{"formula": "Sr3Ni4Cu2P6", "sg": "Immm", "xc": "r²SCAN", "absorption cross section per unit volume of a small sphere in water from 400 to 700 nm [μm²/μm³]": 27, "absorption cross section per unit volume of a small sphere in water from 700 to 1350 nm [μm²/μm³]": 10}
{"formula": "Mg5In2Sn", "sg": "I4/mmm", "xc": "r²SCAN", "absorption cross section per unit volume of a small sphere in water from 400 to 700 nm [μm²/μm³]": 7.2, "absorption cross section per unit volume of a small sphere in water from 700 to 1350 nm [μm²/μm³]": 2.4}
{"formula": "CaCoB", "sg": "P4/nmm, #129", "xc": "r²SCAN+rVV10", "absorption cross section per unit volume of a small sphere in water from 400 to 700 nm [μm²/μm³]": 28, "absorption cross section per unit volume of a small sphere in water from 700 to 1350 nm [μm²/μm³]": 10}
{"formula": "BaPd3Zn2", "sg": "P6/mmm", "xc": "r²SCAN", "absorption cross section per unit volume of a small sphere in water from 400 to 700 nm [μm²/μm³]": 20, "absorption cross section per unit volume of a small sphere in water from 700 to 1350 nm [μm²/μm³]": 5.0}
{"formula": "ThSc2", "sg": "R-3m, #166", "xc": "r²SCAN", "absorption cross section per unit volume of a small sphere in water from 400 to 700 nm [μm²/μm³]": 12, "absorption cross section per unit volume of a small sphere in water from 700 to 1350 nm [μm²/μm³]": 4.0}
{"formula": "WPt6Cu", "sg": "P4/mmm, #123", "xc": "r²SCAN", "absorption cross section per unit volume of a small sphere in water from 400 to 700 nm [μm²/μm³]": 8.4, "absorption cross section per unit volume of a small sphere in water from 700 to 1350 nm [μm²/μm³]": 2.5}
{"formula": "La3Rh2Ga3", "sg": "C2/m", "xc": "r²SCAN", "absorption cross section per unit volume of a small sphere in water from 400 to 700 nm [μm²/μm³]": 17, "absorption cross section per unit volume of a small sphere in water from 700 to 1350 nm [μm²/μm³]": 5.0}
{"formula": "La2CuAg", "sg": "Pmc21, #26", "xc": "r²SCAN", "absorption cross section per unit volume of a small sphere in water from 400 to 700 nm [μm²/μm³]": 26, "absorption cross section per unit volume of a small sphere in water from 700 to 1350 nm [μm²/μm³]": 4.5}
{"formula": "YNb2Ga2", "sg": "I4/mmm, #139", "xc": "r²SCAN", "absorption cross section per unit volume of a small sphere in water from 400 to 700 nm [μm²/μm³]": 11, "absorption cross section per unit volume of a small sphere in water from 700 to 1350 nm [μm²/μm³]": 7.9}
{"formula": "BaRhIn", "sg": "P21/c, #14", "xc": "r²SCAN", "absorption cross section per unit volume of a small sphere in water from 400 to 700 nm [μm²/μm³]": 23, "absorption cross section per unit volume of a small sphere in water from 700 to 1350 nm [μm²/μm³]": 7.2}
{"formula": "Sc4RhPd2", "sg": "R-3m, #166", "xc": "r²SCAN", "absorption cross section per unit volume of a small sphere in water from 400 to 700 nm [μm²/μm³]": 23, "absorption cross section per unit volume of a small sphere in water from 700 to 1350 nm [μm²/μm³]": 6.6}
{"formula": "Ni5GeSb", "sg": "P4/mmm, #123", "xc": "r²SCAN", "absorption cross section per unit volume of a small sphere in water from 400 to 700 nm [μm²/μm³]": 21, "absorption cross section per unit volume of a small sphere in water from 700 to 1350 nm [μm²/μm³]": 3.6}
{"formula": "BaCa2LaNi", "sg": "P4/mmm, #123", "xc": "r²SCAN", "absorption cross section per unit volume of a small sphere in water from 400 to 700 nm [μm²/μm³]": 30, "absorption cross section per unit volume of a small sphere in water from 700 to 1350 nm [μm²/μm³]": 7.5}
{"formula": "Ni4Cu3Ga2", "sg": "P-3m1, #164", "xc": "r²SCAN", "absorption cross section per unit volume of a small sphere in water from 400 to 700 nm [μm²/μm³]": 24, "absorption cross section per unit volume of a small sphere in water from 700 to 1350 nm [μm²/μm³]": 5.0}
{"formula": "NdPdCd2", "sg": "Cmcm, #63", "xc": "r²SCAN", "absorption cross section per unit volume of a small sphere in water from 400 to 700 nm [μm²/μm³]": 16, "absorption cross section per unit volume of a small sphere in water from 700 to 1350 nm [μm²/μm³]": 6.3}
{"formula": "Ti3TaAl2", "sg": "P-3m1", "xc": "r²SCAN", "absorption cross section per unit volume of a small sphere in water from 400 to 700 nm [μm²/μm³]": 12, "absorption cross section per unit volume of a small sphere in water from 700 to 1350 nm [μm²/μm³]": 4.8}